DFT results

Mo₃NbRu₂ (Amm2)
functional: DFT (LDA)
density of electronic states g(E) within roughly 0.2 eV on either side of the Fermi level: 0.840 states/eV per atom

ordered Cd₀.₈Zn₀.₂Se₀.₂Te₀.₈ (I-4m2)
functional: DFT-r2SCAN
lowest zone-centre optic mode frequency (negative when imaginary): 29.88 cm⁻¹

Pd₂W (Immm), under biaxial strain of +3% in the (001) plane, other dimensions fixed
functional: PET-MAD-S 1.6 (machine-learned potential)
lowest zone-centre optic mode frequency (negative when imaginary): 96.18 cm⁻¹

Rh₃SiY₂ (R-3m)
functional: DFT-r2SCAN
room-temperature resistivity: 25.5 micro-ohm cm